Simulation summary

- In₅As₃SO₂ [Pmm2, No. 25], +1.6% strain applied along the [100] axis: r2SCAN (remark: without LO-TO splitting) highest zone-center phonon frequency 509 cm⁻¹
- Au₂HgSnSSe₃ [Cm, No. 8], in the Ag₂HgSnSSe₃ lattice: PET-OMAD-S (machine-learned potential) (remark: without LO-TO splitting) highest zone-center phonon frequency 279 cm⁻¹
- ZrVSi [P4/nmm]: PBEsol (remark: without LO-TO splitting) highest zone-center phonon frequency 384 cm⁻¹
- ZrPtS3Se [Cm]: rVV10 (remark: without LO-TO splitting) highest zone-center phonon frequency 360 cm⁻¹
- TlAgTe [P6̄m2, No. 187]: r2SCAN (remark: without LO-TO splitting) highest zone-center phonon frequency 143 cm⁻¹
- Cu2CdGeTe4 [I-42m], at 2 GPa: MACE-MPA-0+D3(BJ) (machine-learned potential) (remark: without LO-TO splitting) highest zone-center phonon frequency 227 cm⁻¹
- Pd₂CuSn [I4/mmm, No. 139], -4.5% biaxial strain parallel to (010): PBEsol (remark: without LO-TO splitting) highest zone-center phonon frequency 226 cm⁻¹
- Co₃RuGeSi₃ [R3, No. 146]: PBEsol (remark: without LO-TO splitting) highest zone-center phonon frequency 416 cm⁻¹
- fluorite-type FeSi₂, +0.5% biaxial strain parallel to (111): r2SCAN (remark: without LO-TO splitting) highest zone-center phonon frequency 323 cm⁻¹
- TaIrNiZn [I4̄m2, No. 119]: SevenNet-l3i5 (machine-learned potential) (remark: without LO-TO splitting) highest zone-center phonon frequency 179 cm⁻¹
- InGa₂P₃ [Imm2, No. 44]: PET-OMAD-S (machine-learned potential) (remark: without LO-TO splitting) highest zone-center phonon frequency 364 cm⁻¹
- CdZn4S3Te2 [R3m]: Stillinger-Weber (force field) (remark: without LO-TO splitting) highest zone-center phonon frequency 438 cm⁻¹